DFT results

Within optB88-vdW//rev-vdW-DF2, the surface reaction HCOOH_ads → HCO_ads + OH_ads on Mo(110) with an O precoverage of 10.7 × 10¹⁴ atoms/cm² (1.12 nm² cell) (remark: the same calculation in rev-vdW-DF2 missed its lab check on clean surfaces' barriers; the layer rearranges into a lower form than its reference; the layer has a lower arrangement that the search missed; the barrier may be far too high, as the path may not begin at the reactant's lowest pose; counts from the reactant's rearranged layer; the top may be too high, as its layer is in a higher form than the reactant's) is found to have an activation barrier from the adsorbed reactant of 0.53 eV.
the reaction RhCl(CO)2* → RhCl(CO)* + CO* on Rh(211) precovered with 5.6 Cl per nm² (1.07 nm² cell) was studied in r2SCAN+rVV10//rev-vdW-DF2 (remark: the same calculation in rev-vdW-DF2 missed its lab check on clean surfaces' barriers; the layer rearranges into a higher form than its reference, and a lower one may exist; the slab's lower magnetic state isn't used), where its activation barrier from the adsorbed reactant equals 0.35 eV and its energy of the transition state less that on the clean surface, both relative to the gas equals 1.55 eV.